When In2IrO6 (space group P42/mnm) is calculated with DFT (r2SCAN), the formation enthalpy is -1.28 eV atom⁻¹.
When InTa₃O₉ (space group P2₁/m) is calculated with DFT (r2SCAN), the formation enthalpy is -2.82 eV atom⁻¹.
When Ti₄ZnGa₅ (space group P4/m) is calculated with DFT (r2SCAN), the formation enthalpy is -0.48 eV atom⁻¹.
We ran rev-vdW-DF2 on Nd2N (space group R-3m) and found that its formation enthalpy is -0.96 eV atom⁻¹.
We ran DFT (PBEsol) on Ti3Zn2Ga (space group Cmmm) and found that its formation enthalpy is -0.33 eV atom⁻¹.
We ran DFT (r2SCAN) on FeAs₂O₆ (space group P3̄1m) and found that its formation enthalpy is -1.35 eV atom⁻¹.
We ran hybrid DFT (HSE06) on TaNbO₅ (space group Pnma) and found that its formation enthalpy is -2.79 eV atom⁻¹.
When Er₂SnC (space group Pmma) (spin-unpolarized) is calculated with DFT (r2SCAN), the formation enthalpy is -0.72 eV atom⁻¹.
When ZrFe₆Ga₆ (space group Immm) is calculated with DFT (r2SCAN), the formation enthalpy is -0.27 eV atom⁻¹.
When Ba₂CrNbO₆ (space group P6₃/mmc) is calculated with r2SCAN+U, the formation enthalpy is -3.10 eV atom⁻¹.
We ran DFT (r2SCAN) on Sc₈N₅ (space group R3̄m) and found that its formation enthalpy is -1.67 eV atom⁻¹.
When LaIr2As2 (space group P4/nmm) is calculated with DFT (PBEsol), the formation enthalpy is -0.81 eV atom⁻¹.